Computed values

crystal & symmetry & case & functional & vacuum work function [eV] & measured \\
\hline
Mn2HgGa & P4/mmm & (102) surface & r2SCAN meta-GGA & 4.42 & - \\
CoSi & P21/c & (013) surface, no spin & r2SCAN meta-GGA & 5.03 & CoSi (P213): work function = 4.87 eV (polycrystal) \\
Fe₂GaV & Fm3̄m & (210) slab & r2SCAN meta-GGA & 4.24 & - \\
Co₃CuNi₄ & R3̄m & (011̄8) slab & r2SCAN meta-GGA & 4.95 & - \\
CuFeGa & P6₃/mmc & (0001) slab & r2SCAN meta-GGA & 4.08 & - \\
CoMn₃ & P4/mmm & (111) slab & r2SCAN meta-GGA & 4.67 & - \\
FeGa & P4/mmm & (101) slab & r2SCAN meta-GGA & 4.62 & - \\
Mn4OsIr2Ga & I-4m2 & (114) surface & r2SCAN meta-GGA & 4.75 & - \\
FePV & Pnma & (210) slab & r2SCAN meta-GGA & 4.60 & - \\
Al₂LiMn & Fm3̄m & (331) slab & r2SCAN meta-GGA & 3.81 & - \\
SiW & P4/nmm & (103) slab & r2SCAN meta-GGA & 4.50 & - \\
Fe₂MnP₃ & Pnma & (010) slab & r2SCAN meta-GGA & 4.88 & - \\
CaCo₂N₂ & P3̄m1 & (101̄0) slab & r2SCAN meta-GGA & 2.36 & - \\
Co₂Rh₃ & P3̄m1 & (011̄2) slab & r2SCAN meta-GGA & 4.91 & - \\
OV & C2/m & (101) slab & r2SCAN meta-GGA & 3.12 & - \\
NTi₃Zn & Cmcm & (130) slab & r2SCAN meta-GGA & 3.95 & - \\
La₅Ni₂ & C2/c & (312) slab, NSP calculation & r2SCAN meta-GGA & 2.74 & - \\
IrMn₃ & I4/mmm & (114) slab & r2SCAN meta-GGA & 4.63 & - \\
Mn5Si3-type Cr₅Si₃ & - & (112̄2) slab & r2SCAN meta-GGA & 4.37 & - \\
CMnMo & P2/m & (101̄) slab & r2SCAN meta-GGA & 3.97 & - \\
NiPd₂Zn & Fm3̄m & (112) slab & r2SCAN meta-GGA & 4.52 & - \\
Mn₃Sn & Pm3̄m & (111) slab & r2SCAN meta-GGA & 4.16 & - \\
Ga₈Mn₃Pd & P4/mmm & (100) slab & r2SCAN meta-GGA & 3.88 & - \\
Nb6BiSb & Pm-3 & (201) surface & r2SCAN meta-GGA & 4.10 & - \\